gas-phase reaction SH → S + H by a collision-limit estimate on ωB97M-V//PBE0-D3(BJ) (remark: not checked against measurements) → upper-limit estimate of log10(k∞ / s⁻¹) at T = 200 °C -24.5, upper-limit estimate of log10(k∞ / s⁻¹) at T = 300 °C -17.5, upper-limit estimate of log10(k∞ / s⁻¹) at T = 400 °C -12.6